First-principles data

- Sc-doped tetragonal (P42/nmc) HfO2 with Sc on 12.5% of cation sites and compensating vacancies on 3.12% of O sites, stress-free, Hf28Sc4O62 SQS supercell, one configuration: r²SCAN+rVV10 (remark: the tetragonal cell is distorted, and is tetragonal only on average) density 9.766 g/cm³, effective polar phonon frequency 240 cm-1
- transition state in the aqueous oxidation of the Ge-H bond of GeH(GeH3)2-H (a cluster model of germanium) by H2O2 with HCl, 3 further explicit waters, etchant at 1 mol/L, its parts already together, one-step oxidation; at this point: Ge-O forms, H-O forms, Ge-H breaks and O-O breaks: B3LYP-D4/C-PCM Ge-H distance (bond to the leaving group) 1.620 Å, magnitude of the imaginary frequency 796 cm-1, Ge-O distance (forming bond) 3.048 Å, angle between the forming bond and the bond to the leaving group 9 degrees
- zincite (ZnO), sulfur–tin complex (S(O)–Sn(Zn)), charge +2, C3v symmetry, local vibrational mode: the highest of 2 found about its light atoms, mainly a stretch of Sn-S, in a phonon gap: DFT (r2SCAN) (remark: its lab check passed, but had no case like this; further local modes may be missing) harmonic wavenumber 341 cm-1, harmonic wavenumber (³⁴S in place of ³²S at the defect's S) 335 cm-1
- β-Si3N4(0001) with 6.0 NH2 and 6.0 NH per nm², C atom (in C7H13HfN2; bonded to 3 H and N; one of 2 alike) of the adsorbed product of the step N-Hf(C5H5)(NMe2)2* + NH3 → N-Hf(C5H5)(NH2)(NMe2)* + HNMe2 (earlier: HfCp(NMe2)3 binds at N-H and loses NMe2 as HNMe2), coverage 0.67 per nm²: r²SCAN+rVV10 (remark: the product may have lower forms) shortest bond length C-H 1.09 Å, longest bond length C-H 1.10 Å, bond length C-N 1.45 Å, height above the adsorbate-free surface's top heavy atom 3.3 Å
- gaseous Ga(allyl)Me2, name: (allyl)dimethylgallium: r²SCAN-D4//ωB97X-D3(BJ) (remark: not checked against measurements) vertical ionization energy 8.15 eV, adiabatic ionization energy 7.34 eV, adiabatic electron affinity 0.25 eV, anion vertical detachment energy 0.96 eV
- gas-phase reaction Zr(MeCp)(NEtMe)3 → Zr(MeCp)(NEtMe)2 + NEtMe: PBE0-D3(BJ) Zr-N distance to the leaving ligand in the reactant 2.079 Å, total Wiberg-Mayer bond order to the leaving ligand 0.89, relaxed force constant of the bond that breaks 254 N/m, Bader charge on the leaving ligand in the reactant -0.61 e, electronic dissociation energy to unrelaxed fragments 374 kJ/mol
- gas-phase dissociative ionization e⁻ + GaH2(OSiMe3) → GaH2 + OSiMe3⁺ (rearranged) + 2 e⁻: B2GP-PLYP-D3(BJ)//ωB97X-D3(BJ) (remark: not checked against measurements) thermochemical threshold energy at 0 K 10.80 eV
- conversion of MoBr4(g) + 4/3 (CH3)3CNH2(g) to Mo(s) + 4/3 CH3C(CH2)CH3(g) + 2/3 N2(g) + 4 HBr(g): ωB97M(2) with measured sublimation enthalpies (remark: the same calculation in ωB97M-V missed its lab check) reaction enthalpy at 298 K 1.71 eV
- Cl on Se's site in free-standing monolayer 1T-SnSe2: r²SCAN+rVV10 (remark: depends on the cell's size; not checked against measurements) formation energy when neutral (from Cl2 gas and solid Se) -0.88 eV
- Sn at the Cu(111)/C-terminated 3C-SiC(-1-1-1) coincidence interface, one solute atom per 0.72 nm², with SiC strained -1.4% and -1.4% to fit a 13:9 surface-cell match at 13.9° rotation: DFT-PBEsol (remark: the same calculation in r2SCAN missed its lab check; an idealized interface, with no sites tried inside the SiC; includes a transfer of charge that parted faces wouldn't have) Rice-Wang change in the work of separation per solute atom (negative if embrittling) (solute on the SiC fracture surface) -2.40 eV
- amorphous In-Zn mixed oxide with a molar In-to-Zn ratio of 1:3, Zn atom (bonded to 4 O and 1 H; to 4 O without the defect; 1.72 Å from the defect) at interstitial H (charge -1; as H on metal; nearest metals Zn at 1.7 Å, Zn at 1.7 Å, In at 2.6 Å, Zn at 2.8 Å and Zn at 3.0 Å): LAK on r²SCAN geometries (remark: such values missed their lab check; a learned potential made the glass; usually not the lowest form at this charge; includes a lasting rearrangement of the glass) quadrupole coupling C_Q of ⁶⁷Zn -10.4 MHz
- H-decorated O vacancy near the interface of amorphous HfO2 on amorphous InGaZnO4, within non-crystalline HfO2, 5.7 Å from interface no. 1: DFT (r2SCAN) (remark: one site in one model; the passivant doesn't stay bonded at the defect; this method missed its lab check) O-H bond length (charge state +3) 0.978 Å, harmonic O-H stretch wavenumber (charge state +3) 3474 cm-1, anharmonic O-H stretch wavenumber (charge state +3) 3209 cm-1, harmonic O-D stretch wavenumber (charge state +3) 2529 cm-1, anharmonic O-D stretch wavenumber (charge state +3) 2390 cm-1
- gaseous Mo(CO)5: PBE0-D3(BJ) dipole moment 2.69 D, HOMO energy -7.00 eV, computed HOMO-LUMO gap 3.77 eV, zero-point energy 109.0 kJ/mol, standard entropy at 298 K 441 J/(mol K), harmonic wavenumber of the strongest infrared band 2081 cm-1
- Ni substituting for one Pt atom at a depth of 2.3 Å in Pt(111): rev-vdW-DF2 (remark: magnetic, but relaxed without spin) height of Ni above the clean surface's top atoms -2.35 Å, displacement of Ni from the lattice site 0.04 Å, distance from Ni to the nearest Pt 2.72 Å, Bader charge of Ni 0.42 e, largest displacement of a host atom 0.09 Å
- Mg/Ti co-substituted wurtzite AlN with cation-site fractions of 4.17% Mg and 4.17% Ti, stress-free, one Al44Mg2Ti2N48 SQS, homogeneous ferroelectric reversal along the path through the layered-hexagonal nonpolar reference: DFT-PBEsol (remark: the same calculation in r2SCAN+rVV10 missed its lab check; real films switch at far lower fields) intrinsic coercive field from the path's steepest slope (forward) 23.3 MV/cm, intrinsic coercive field from the path's steepest slope (backward) 23.0 MV/cm
- hydrogen–tellurium neutral-atom pair in isolation, μ < 0 if Te is δ−, lowest-energy electronic solution found: scalar-relativistic r²SCAN dipole moment (0.6 Å apart) -0.67 D, dipole moment (0.7 Å apart) -0.88 D, dipole moment (0.8 Å apart) -0.96 D, dipole moment (0.9 Å apart) -0.92 D, dipole moment (1 Å apart) -0.84 D, dipole moment (1.1 Å apart) -0.73 D